clean GaN(10-10), ordered monolayer of the phosphonic acid C7H9O3P (R-PO(OH)2 → RPO3H* + H*, R = benzyl, H* on a surface anion), packing density 2.43 molecules/nm², 2 per supercell | rev-vdW-DF2 (remark: not checked against measurements; protons moved, so the layer isn't quite the equation's product) | reaction energy per molecule (from the uncoated surface and the gas, negative if favourable): -5.69 eV | reaction energy per area (from the uncoated surface and the gas, negative if favourable): -13.8 eV/nm²
Ir(111) (clean surface), ordered monolayer of the carboxylic acid C5H10O2 (R-COOH → RCOO* + ½ H2, R = butyl), packing density 3.93 molecules/nm², 1 per supercell | BEEF-vdW on rev-vdW-DF2 geometries (remark: not checked against measurements; a thicker slab probably binds a little more strongly) | reaction energy per molecule (from the uncoated surface and the gas, negative if favourable): -0.70 eV
Au(111) (clean surface), ordered monolayer of the amine C18H39N (R-NH2 → RNH2*, R = octadecyl), packing density 3.92 molecules/nm², 2 per supercell | optB88-vdW on rev-vdW-DF2 geometries (remark: not checked against measurements; without the herringbone reconstruction; not every molecule is bonded to the surface) | reaction energy per molecule (from the uncoated surface and the gas, negative if favourable): -2.64 eV
Al(111) (clean surface), ordered monolayer of the phosphonic acid C8H19O3P (R-PO(OH)2 → RPO3* + H2, R = octyl), packing density 3.63 molecules/nm², 1 per supercell | r2SCAN+rVV10 on rev-vdW-DF2 geometries (remark: not checked against measurements; a thicker slab binds a little more weakly) | reaction energy per molecule (from the uncoated surface and the gas, negative if favourable): -3.87 eV
Ta-terminated (0001) face of θ-TaN, ordered monolayer of the thiol C18H38S (R-SH → RS* + ½ H2, R = octadecyl), packing density 4.48 molecules/nm², 1 per supercell | BEEF-vdW on rev-vdW-DF2 geometries (remark: not checked against measurements; the uncoated surface has a lower, rebuilt form) | reaction energy per molecule (from the uncoated surface and the gas, negative if favourable): -3.59 eV
Rh(111) (clean surface), ordered monolayer of the alcohol C18H38O (R-OH → RO* + ½ H2, R = octadecyl), packing density 5.36 molecules/nm², 1 per supercell | optB88-vdW on rev-vdW-DF2 geometries (remark: not checked against measurements) | reaction energy per molecule (from the uncoated surface and the gas, negative if favourable): -2.27 eV
hydroxylated rutile SnO2(110), with 4.7 terminal OH and 4.7 bridging OH per nm², ordered monolayer of the silanetriol C8H20O3Si (O-H* + R-Si(OH)3 → O-Si(OH)2R* + H2O, R = octyl), packing density 4.66 molecules/nm², 2 per supercell | optB88-vdW on rev-vdW-DF2 geometries (remark: not checked against measurements; sensitive to the slab's thickness; the silanes aren't cross-linked) | reaction energy per molecule (from the uncoated surface and the gas, negative if favourable): -1.14 eV
silanol-terminated alpha-quartz SiO2(0001) (9.7 OH nm⁻², all geminal), ordered monolayer of the aminosilane C22H49NSi (O-H* + R-SiMe2(NMe2) → O-SiMe2R* + HNMe2, R = octadecyl), packing density 3.25 molecules/nm², 2 per supercell | BEEF-vdW on rev-vdW-DF2 geometries (remark: not checked against measurements) | reaction energy per molecule (from the uncoated surface and the gas, negative if favourable): -1.03 eV
bare NiAl(110), ordered monolayer of the carboxylic acid C19H38O2 (R-COOH → RCOO* + ½ H2, R = octadecyl), 3.46 molecules per nm², 2 per cell | rev-vdW-DF2 (remark: not checked against measurements) | reaction energy per molecule (from the uncoated surface and the gas, negative if favourable): -2.94 eV | reaction energy per area (from the uncoated surface and the gas, negative if favourable): -10.2 eV/nm² | work function of the uncoated surface: 4.89 eV
bare rutile TiO2(110), ordered monolayer of the sulfonic acid C8H18O3S (R-SO3H → RSO3* + H*, R = octyl, H* on a surface anion), 3.49 molecules per nm², 2 per cell | r2SCAN+rVV10 on rev-vdW-DF2 geometries (remark: not checked against measurements; sensitive to the slab's thickness) | reaction energy per molecule (from the uncoated surface and the gas, negative if favourable): -2.71 eV
Mo(110) (clean surface), ordered monolayer of the phosphonic acid C11H26NO3P (R-PO(OH)2 → RPO3H* + ½ H2, R = 11-aminoundecyl), packing density 4.09 molecules/nm², 2 per supercell | optB88-vdW on rev-vdW-DF2 geometries (remark: not checked against measurements) | reaction energy per molecule (from the uncoated surface and the gas, negative if favourable): -4.18 eV
bare CoSi2(111), ending in a Si-Co-Si trilayer, ordered monolayer of the thiol C4H10S (R-SH → RS* + ½ H2, R = butyl), packing density 3.28 molecules/nm², 2 per supercell | optB88-vdW on rev-vdW-DF2 geometries (remark: not checked against measurements) | reaction energy per molecule (from the uncoated surface and the gas, negative if favourable): -1.70 eV
adsorbate-free monoclinic ZrO2(001) surface, ordered monolayer of the amine C4H11N (R-NH2 → RNH2*, R = butyl), packing density 3.73 molecules/nm², 1 per supercell | optB88-vdW on rev-vdW-DF2 geometries (remark: not checked against measurements; the surface may rebuild to a lower form) | reaction energy per molecule (from the uncoated surface and the gas, negative if favourable): -1.89 eV
Pt(111) (clean surface), ordered monolayer of the alkyne C20H38 (R-C≡CH → RCC* + ½ H2, R = octadecyl), packing density 5 molecules/nm², 1 per supercell | BEEF-vdW on rev-vdW-DF2 geometries (remark: not checked against measurements) | reaction energy per molecule (from the uncoated surface and the gas, negative if favourable): -1.57 eV | work function of the uncoated surface: 5.92 eV
Si(110), with one H on each top Si atom, ordered monolayer of the alkene C8H8 (Si-H* + R-CH=CH2 → Si-CH2CH2R*, R = phenyl), 4.79 molecules per nm², 2 per cell | rev-vdW-DF2 (remark: not checked against measurements) | reaction energy per molecule (from the uncoated surface and the gas, negative if favourable): -1.58 eV | reaction energy per area (from the uncoated surface and the gas, negative if favourable): -7.6 eV/nm²
bare tetragonal SrTiO3(001), SrO-ended, ordered monolayer of the carboxylic acid C19H38O2 (R-COOH → RCOO* + H*, R = octadecyl, H* on a surface anion), packing density 3.3 molecules/nm², 1 per supercell | BEEF-vdW on rev-vdW-DF2 geometries (remark: not checked against measurements) | reaction energy per molecule (from the uncoated surface and the gas, negative if favourable): -3.29 eV
W(110) (clean surface), ordered monolayer of the carboxylic acid C7H5F9O2 (R-COOH → RCOO* + ½ H2, R = 1H,1H,2H,2H-perfluorohexyl), packing density 2.36 molecules/nm², 1 per supercell | rev-vdW-DF2 (remark: not checked against measurements; a carboxylate has bent over, and binds through its carbon too) | reaction energy per molecule (from the uncoated surface and the gas, negative if favourable): -2.74 eV | reaction energy per area (from the uncoated surface and the gas, negative if favourable): -6.5 eV/nm²
clean TiC(100), ordered monolayer of the amine C8H19N (R-NH2 → RNH2*, R = octyl), packing density 4.29 molecules/nm², 2 per supercell | BEEF-vdW on rev-vdW-DF2 geometries (remark: not checked against measurements) | reaction energy per molecule (from the uncoated surface and the gas, negative if favourable): -0.98 eV | work function of the uncoated surface: 4.65 eV
bare Cu(110), ordered monolayer of the thiol C6H6S (R-SH → RS* + ½ H2, R = phenyl), 4.46 molecules per nm², 2 per cell | rev-vdW-DF2 (remark: not checked against measurements; without the metal adatoms that real thiolates bind; a thicker slab binds a little more weakly) | reaction energy per molecule (from the uncoated surface and the gas, negative if favourable): -1.69 eV | reaction energy per area (from the uncoated surface and the gas, negative if favourable): -7.5 eV/nm²
bare RuO2(110), ordered monolayer of the amine C4H11N (R-NH2 → RNH2*, R = butyl), 5.1 molecules per nm², 2 per cell | rev-vdW-DF2 (remark: not checked against measurements; r2SCAN+rVV10's magnetism here may be an artefact; without spin, though the layer may be magnetic) | reaction energy per molecule (from the uncoated surface and the gas, negative if favourable): -1.68 eV | reaction energy per area (from the uncoated surface and the gas, negative if favourable): -8.6 eV/nm²
clean RuAl(110), ordered monolayer of the phosphonic acid C11H25O4P (R-PO(OH)2 → RPO3H* + ½ H2, R = 11-hydroxyundecyl), packing density 3.19 molecules/nm², 2 per supercell | rev-vdW-DF2 (remark: not checked against measurements; r2SCAN+rVV10's magnetism here may be an artefact) | reaction energy per molecule (from the uncoated surface and the gas, negative if favourable): -2.89 eV | reaction energy per area (from the uncoated surface and the gas, negative if favourable): -9.2 eV/nm² | work function of the uncoated surface: 4.97 eV
Pd(111) (clean surface), ordered monolayer of the thiol C8H18S (R-SH → RS* + ½ H2, R = octyl), packing density 3.81 molecules/nm², 1 per supercell | r2SCAN+rVV10 on rev-vdW-DF2 geometries (remark: not checked against measurements; r2SCAN+rVV10's magnetism here may be an artefact) | reaction energy per molecule (from the uncoated surface and the gas, negative if favourable): -2.46 eV | work function of the uncoated surface: 5.35 eV
Ag(111) (clean surface), ordered monolayer of the sulfonic acid C10H5F17O3S (R-SO3H → RSO3* + ½ H2, R = 1H,1H,2H,2H-perfluorodecyl), packing density 3.47 molecules/nm², 1 per supercell | optB88-vdW on rev-vdW-DF2 geometries (remark: not checked against measurements) | reaction energy per molecule (from the uncoated surface and the gas, negative if favourable): -2.20 eV
Al2O3(1-102) (α phase, clean surface), ordered monolayer of the amine C10H6F17N (R-NH2 → RNH2*, R = 1H,1H,2H,2H-perfluorodecyl), packing density 2.05 molecules/nm², 1 per supercell | BEEF-vdW on rev-vdW-DF2 geometries (remark: not checked against measurements) | reaction energy per molecule (from the uncoated surface and the gas, negative if favourable): -2.25 eV